Computed values

| crystal | symmetry | functional | remark | result |
|---|---|---|---|---|
| IrPtSi | F-43m | r2SCAN meta-GGA | - | C11 493 GPa; C12 143 GPa; C44 68.2 GPa |
| AuZn4 | I4/m | r2SCAN meta-GGA | - | C16 11.2 GPa |
| Nb6IrSn | No. 200 | r2SCAN meta-GGA | - | C11 353 GPa; C12 120 GPa; C44 69.2 GPa |
| Zn6Sb | No. 123 | r2SCAN meta-GGA | elastically unstable | C11 121 GPa; C12 23.7 GPa; C13 60.8 GPa; C33 131 GPa; C44 12.8 GPa; C66 -8.1 GPa |
| Ag5Au3S4 | No. 1 | r2SCAN meta-GGA | - | C24 -2.6 GPa; C25 5.2 GPa; C26 -7.1 GPa; C34 4.4 GPa; C35 6.1 GPa; C36 -2.0 GPa |
| CaLa3Y2Se6 | C2/m | r2SCAN+rVV10 | - | C46 28.6 GPa |
| La2BiO5 | No. 5 | r2SCAN meta-GGA | - | C46 -14.3 GPa |
| La4Sb2Te | No. 122 | r2SCAN+rVV10 | - | C11 120 GPa; C12 35.0 GPa; C13 31.0 GPa; C33 114 GPa; C44 24.2 GPa; C66 25.1 GPa |
| La4Ni3Pd | No. 25 | r2SCAN meta-GGA | - | C44 28.4 GPa; C55 13.0 GPa; C66 15.3 GPa |
| CrNbS5 | No. 11 | r2SCAN+rVV10 | - | C11 66.3 GPa; C12 26.3 GPa; C13 15.9 GPa; C22 155 GPa; C23 15.4 GPa; C33 93.2 GPa |
| C10H6CuN6O8 | P-1 | r2SCAN+rVV10 | - | C45 3.3 GPa; C46 -3.3 GPa; C56 3.2 GPa |
| monoclinic Na3Sc2(PO4)3 | No. 9 | r2SCAN meta-GGA | - | C46 -8.1 GPa |
| HfZr2Ni4Bi4 | No. 121 | r2SCAN meta-GGA | - | C11 193 GPa; C12 62.5 GPa; C13 62.1 GPa; C33 188 GPa; C44 52.9 GPa; C66 58.9 GPa |
| La3Mg | No. 123 | r2SCAN meta-GGA | - | C11 46.5 GPa; C12 7.2 GPa; C13 24.7 GPa; C33 36.1 GPa; C44 27.9 GPa; C66 18.1 GPa |
| BaAgSi2 | Cmcm | r2SCAN meta-GGA | - | C44 44.8 GPa; C55 39.2 GPa; C66 46.5 GPa |
| Ti10AuSb5 | No. 97 | r2SCAN meta-GGA | - | C11 237 GPa; C12 105 GPa; C13 66.7 GPa; C33 225 GPa; C44 52.8 GPa; C66 85.3 GPa |